DFT results

1. first intermediate in the aqueous cleavage of the Zr-O bond of Zr(OH)3-OSi(OH)3 (a cluster model of a silicate of Zr) by HCl, 3 further explicit waters, etchant at 1 mol/L, its parts already together, a path on which the metal first binds the new group; at this point: with the bond whole and a new group other than water on the metal: ωB97M-V/SMD//B3LYP-D4 Wiberg index of the scissile Zr–O bond to the leaving group 0.72, intrinsic atomic orbital partial charge on the central zirconium atom 1.62 e, IAO charge q(O) of the leaving atom -0.95 e, Wiberg bond order (WBO) of the new zirconium–chlorine bond 0.58
2. the second transition state in the aqueous cleavage of the Zr-O bond of ZrF3-OZr(OH)3 (a cluster model of ZrO2) by H3PO4, 3 further explicit waters, etchant at 1 mol/L, a path on which the metal first binds the new group; at this point: 2 H transfers: ωB97M-V/SMD//B3LYP-D4 Wiberg index of the scissile Zr–O bond to the leaving group 0.73, intrinsic atomic orbital partial charge on the central zirconium atom 1.91 e, IAO charge q(O) of the leaving atom -0.82 e
3. third intermediate in the aqueous cleavage of the Zr-O bond of Zr(OH)3-OZr(OH)3 (a cluster model of ZrO2) by HO2⁻ (keeping its O-O bond), 3 further explicit waters, etchant at 1 mol/L, a path on which the metal first binds the new group; at this point: with the bond whole and a new group other than water on the metal: ωB97M-V/SMD//B3LYP-D4 Wiberg index of the scissile Zr–O bond to the leaving group 0.88, intrinsic atomic orbital partial charge on the central zirconium atom 1.69 e, IAO charge q(O) of the leaving atom -0.87 e